DFT results

With DFT (r2SCAN), we obtain for Ag2BeGeO4 (I-4) an rms atomic displacement of silver per Cartesian direction at 298 K of 0.126 Å, an rms atomic displacement of beryllium per Cartesian direction at 298 K of 0.087 Å, an rms atomic displacement of germanium per Cartesian direction at 298 K of 0.076 Å and an rms atomic displacement of oxygen per Cartesian direction at 298 K of 0.097 Å.
With DFT (r2SCAN), we obtain for orthorhombic NaClO<sub>4</sub> (Cmcm) an rms atomic displacement of sodium per Cartesian direction at 298 K of 0.152 Å, an rms atomic displacement of chlorine per Cartesian direction at 298 K of 0.122 Å and an rms atomic displacement of oxygen per Cartesian direction at 298 K of 0.168 Å.